First-principles data

Calculations on the gas-phase reaction V(NiPr2)4 → VH(NiPr2)3 + iPrN=CMe2 with transition-state theory on ωB97M-V//PBE0-D3(BJ) (remark: not checked against measurements) yield a log10(k∞/s⁻¹) at 200 °C of -9.7, a log10(k∞/s⁻¹) at 300 °C of -5.7 and a log10(k∞/s⁻¹) at 400 °C of -2.9. Calculations on Sn on Ru's site at the coherent twin boundary on (10-12) in Ru (space group P63/mmc, #194) with DFT (r2SCAN) (remark: not checked against measurements; the reference site may not be converged) yield a segregation energy at the smaller site in the fault plane (negative = bound) of -0.069 eV and a segregation energy at the lowest-energy site near the fault (negative = bound) of -0.476 eV. With PBE0-D3(BJ)//ωB97X-D3(BJ), we obtain for the splitting of a free InH2 molecule into neutral InH and H fragments (remark: not checked against measurements) a bond dissociation energy at 0 K of 1.42 eV. With r2SCAN + defect scattering theory, we obtain for oxygen in an interstitial position (O_{i}) in NiSi (space group Pnma, #62) (remark: not checked against measurements) a Δρ_0,avg/c in the dilute limit of 19.1 μΩ cm per at.%, an a-axis residual resistivity per atomic percent in the dilute limit of 19.1 μΩ cm per at.%, a b-axis residual resistivity per atomic percent in the dilute limit of 19.9 μΩ cm per at.% and a c-axis residual resistivity per atomic percent in the dilute limit of 18.1 μΩ cm per at.%. Calculations on gaseous Si(NC4H8) (name: (pyrrolidino)silicon) with PBE0-D3(BJ)//ωB97X-D3(BJ) (remark: not checked against measurements; a ground state's spin is unsure) yield an electron affinity E(optimized neutral) − E(optimized anion) of 0.27 eV and a negative-ion vertical detachment energy of 0.50 eV. With r2SCAN with HSE06 band edges, we obtain for substitutional cobalt on the magnesium site (CoMg) in Al2MgO4 spinel (remark: less sure for a partly filled d or f shell; the host's gap may be too narrow; this method missed its lab check) a trap level E_t − E_v (+/2+) of 0.97 eV, a trap depth E_c − E_t (+/2+) of 6.21 eV, a trap level E_t − E_v (0/+) of 2.33 eV, a trap depth E_c − E_t (0/+) of 4.86 eV, a trap level E_t − E_v (−/0) of 6.47 eV and a trap depth E_c − E_t (−/0) of 0.72 eV. With r2SCAN + harmonic transition-state theory, we obtain for V_N defect in the interface region of Al2O3 on Al0.25Ga0.75N(0001) (4.0 Å into the Al0.25Ga0.75N from interface 1, the Ga face, (0001), of Al0.25Ga0.75N against Al2O3, total charge +2, reaction: H in the N vacancy → the vacancy + H on a nearby anion) (remark: one path at one site in one model; only H's modes are counted; no tunnelling; not checked against measurements) a forward kinetic isotope effect, k_H/k_D, at 125 °C of 1.2 and a forward kinetic isotope effect, k_H/k_D, at 400 °C of 1.3. Calculations on the gas-phase reaction Zn(SiH3)Cl → Zn(SiH3) + Cl with CCSD(T)//PBE0-D3(BJ) yield a bond dissociation energy at 298 K (as an enthalpy) of 452.7 kJ mol⁻¹. Calculations on the etch step (*O)3Si(OH) + HCOOH(g) → (*O)2Si(OCHO)(OH) + *OH (HCOOH breaking the Si-O back bond) on hydroxylated (101) face of α-cristobalite (SiO2) bearing 4.9 Q³ silanols per nm² (supercell cross-section 1.63 nm²) with HSE06-D3(BJ)//r2SCAN+rVV10 yield a computed HOMO–LUMO gap of the thin slab before the step, including surface states of 7.75 eV, a highest occupied level of the slab relative to the vacuum level before reaction of -9.19 eV, a slab conduction band minimum (CBM) including surface states, relative to vacuum, before reaction of -1.44 eV, a computed thin-slab bandgap (transition state, surface states included) of 7.46 eV and a computed E_g of the thin slab with adsorbed products, surface states included of 7.20 eV. With r2SCAN+rVV10 on rev-vdW-DF2 geometries, we obtain for an ordered monolayer of the aminosilane C14H16F17NSi (O-H* + R-SiMe2(NMe2) → O-SiMe2R* + HNMe2, R = 1H,1H,2H,2H-perfluorodecyl) on hydroxylated α-Al2O3(0001) (15.3 bridging OH/nm²) (Γ = 3.41 molecules nm⁻², 2/cell) (remark: this kind of calculation missed its lab check; such changes were mostly too negative) a surface-dipole contribution to the work function change on coating (vacuum-level step, no band bending) of 2.41 eV. With DLPNO-CCSD(T)/CBS//B3LYP-D4 plus ωB97M-V/SMD solvation, we obtain for the aqueous cleavage of the Si-C bond of Si(OH)3-CH2Cl (a cluster model of a low-k film, as made or after a plasma) by F⁻ (explicit solvation by 3 further H2O, 1 mol dm⁻³ etchant, by an associative mechanism) (remark: this method missed its lab check) a Gibbs free energy of association of the separated reactants into the reactant complex at 25 °C of 12.9 kJ mol⁻¹, a G(TS1) − G(separated reactants) for Si–F formation at 25 °C of 43.5 kJ mol⁻¹, a free energy of the adduct intermediate relative to the isolated reactants at 25 °C of 31.7 kJ mol⁻¹, a G(TS2) − ΣG(isolated reactants) for Si–C bond breaking with H transfer at 25 °C of 123.1 kJ mol⁻¹ and a product-complex free energy at 25 °C, referenced to the free reactants of -73.0 kJ mol⁻¹. Calculations on HfO2 (polar orthorhombic, No. 29) doped with In and Nb on 3.12% and 3.12% of the cation sites respectively (fully relaxed, single Hf30InNbO64 SQS) with DFT (PBEsol) (remark: not checked against measurements) yield a Hill-averaged bulk modulus of 216 GPa and a G_H of 111 GPa. Calculations on an O atom (neighbours In at 2.08 Å (which has 5 O), In at 2.20 Å (6 O), In at 2.29 Å (5 O), In at 2.33 Å (6 O)) in amorphous In2O3 (1 eV broadening applied, energies calibrated with the experimental ZnO peak, for defect-free quenched realization 1 after reorganising to a lower-energy structure) with LAK with a full core hole on r2SCAN geometries (remark: such values missed their lab check; a learned potential made the glass) yield an oxygen K-edge XAS onset (0.25 Mb cross-section threshold) of 531.67 eV, an O K-edge XAS intensity-weighted average energy (IWAE, 528–548 eV) of 538.02 eV, a 1st peak energy in O K-XANES (of 3 peaks) of 533.6 eV, a hν at the 2nd of 3 O K-edge absorption maxima of 537.7 eV and a photon energy at the 3rd of 3 O K-edge absorption maxima of 545.2 eV. Calculations on the gas-phase formation of MoOCl2I and AlClI2 from MoOCl3 and AlI3 via ligand exchange with ωB97X-D3(BJ) yield a d(Mo–I) of the new bond in the first product of 2.56 Å, a Mayer's bond order for the new molybdenum-iodine bond in the first-listed product of 1.21 and a Hirshfeld stockholder charge on the first product's molybdenum atom of 0.69 e. With optB88-vdW//rev-vdW-DF2, we obtain for the loss of one F atom from adsorbed SiF4 to the Mo(111) surface, leaving SiF3* and F* (remark: not checked against measurements) a reaction energy for separately adsorbed reactants and products of -1.47 eV. With r2SCAN+rVV10, we obtain for SiMe3(NMe2) adsorbed on Si(110), with one H on each top Si atom (molecular adsorption, coverage 0.80 nm⁻²) (remark: not checked against measurements) an E_ad (negative values indicate attraction to the surface) of -0.42 eV. Calculations on a free-standing 0.81 nm thick (111) film of RhSi (space group P213, #198) (thickness: 12 atomic layers, surfaces: nonequivalent, top termination: Rh, cut 0.81 Å above the next Si layer, temperature: 300 K, current direction: [1-21]) with PBEsol + non-self-consistent spin-orbit coupling on rescaled r2SCAN geometries (remark: not checked against measurements; very sensitive to the Fermi level) yield a ballistic conductance normalised to width of 2.63 G₀/nm, a G_ballistic/A of 0.252 ×10¹⁵ S/m², a (G_bal/A)/(G_bal/A)_bulk of 2.54 and a relative conductivity σ/σ_bulk (constant-τ approximation, same τ for both) of 1.27. With harmonic transition-state theory on r2SCAN+rVV10//rev-vdW-DF2, we obtain for the loss of one H atom from adsorbed CH2CH2CH2C to the Ir(111) surface, leaving CHCH2CH2C* and H* (remark: the same calculation in rev-vdW-DF2 missed its lab check on barriers) a 200 °C forward rate constant, log10(k/s⁻¹) of 9.7, a 300 °C forward rate constant, log10(k/s⁻¹) of 10.2, a 400 °C forward rate constant, log10(k/s⁻¹) of 10.6 and a base-10 logarithm of the per-site reverse rate constant in s⁻¹ at 300 °C and unit coverages of 8.8. Calculations on the bromine–silver neutral-atom pair in isolation (zero of energy at infinitely separated atoms, lowest electronic state obtained) with scalar-relativistic PBE0 (remark: not checked against measurements) yield an interatomic potential energy U(r) at r = 1.3 Å of 44.73 eV, an interatomic potential energy U(r) at r = 1.4 Å of 27.98 eV, an interatomic potential energy U(r) at r = 1.5 Å of 17.06 eV, an interatomic potential energy U(r) at r = 1.6 Å of 9.857 eV, an interatomic potential energy U(r) at r = 1.8 Å of 1.966 eV and an interatomic potential energy U(r) at r = 2 Å of -1.364 eV. With HSE06 + transition-state theory with r2SCAN prefactors, we obtain for interstitial H in amorphous In-Ga-Zn oxide (In:Ga:Zn = 1:4:1) (174-atom sample no. 8) (remark: a learned potential made the glass; the activation energy is too high, to judge by measurements) a log₁₀ D_q (cm² s⁻¹), q = +1, at 100 °C of -20.2, a log₁₀ D_q (cm² s⁻¹), q = +1, at 200 °C of -16.0, a log₁₀ D_q (cm² s⁻¹), q = +1, at 300 °C of -13.2 and a log₁₀ D_q (cm² s⁻¹), q = +1, at 400 °C of -11.3. With PBEsol on r2SCAN geometries, we obtain for an added Ga atom in a-Si2N2O (net charge +1, mean of the cells) (remark: not checked against measurements; a learned potential made the glass; the guest binds to a flaw of the glass in some cells) a migration energy barrier to a distance of 10 Å, referenced to the lowest site of 2.62 eV. Calculations on one Fe atom on free-standing monolayer h-BN with a four-atom hole (one N and its three neighbours) whose 6 rim atoms are replaced by O with HSE06+rVV10 on r2SCAN+rVV10 geometries (remark: the same calculation in r2SCAN+rVV10 missed its lab check) yield a binding energy at the global-minimum site with respect to the free atom, positive if bound of 0.12 eV, a penetration transition-state energy vs. free atom of 0.46 eV, a lowest-energy-site energy with respect to an adatom on the pristine monolayer of -0.13 eV and an energy at the through-sheet saddle point with respect to an adatom on the defect-free sheet of 0.45 eV. With transition-state theory on ωB97M-V//r2SCAN+rVV10, we obtain for the reaction O-H* + Hf(NEtMe)4 → O-Hf(NEtMe)3* + HNEtMe (Hf(NEtMe)4 = tetrakis(ethylmethylamido)hafnium) at a full inhibitor layer of acetylacetone (enol) (bound by Hacac + OH* → C5H7O2* + H2O; 3.3 per nm²) on a-HfO2 with a surface OH coverage of 6.7 per nm² (10 Pa gas pressure, 1.19 nm² cell) (remark: not checked against measurements; a surface atom is drawn up, over an unknown barrier; an unconfirmed saddle; crowded by its periodic images; one patch of a glass that a learned potential made; with estimated vibrations) a k_B T² d ln k/dT for the reaction from the adsorbed state at 250 °C of 1.86 eV and a log10 of the forward rate constant from the adsorbed state (s⁻¹) at 250 °C of -8.6. With CCSD(T)//ωB97X-D3(BJ), we obtain for the gas-phase dissociative ionization e⁻ + BEtCl → BEt + Cl⁺ + 2 e⁻ (remark: not checked against measurements) a thermochemical threshold at 0 K of 16.89 eV.